Computed values

K2NpSnCl8 in P2/m was studied in r²SCAN+U, where its Np atomic magnetic moment μ(Np) equals 2.88 Bohr magnetons.
Sr2Cu(PO4)2 in C2/m was studied in r2SCAN, where its calculated Eg (direct) equals 1.95 eV.